Simulation summary

clean (0001) facet of Ru, tricarbonyl(2,3-dimethylbutadiene)ruthenium adsorbed on a full inhibitor layer of pyridine (bound by pyridine → pyridine*; 2.5 per nm²), 1.57 nm² cell
functional: r2SCAN+rVV10
remark: it binds more strongly between the inhibitors
shortest distance from the molecule's H to an inhibitor's N: 2.31 Å
height of the precursor's Ru above the undisturbed layer's top heavy atom: 3.4 Å
net Bader charge of the adsorbed molecule: -0.01 e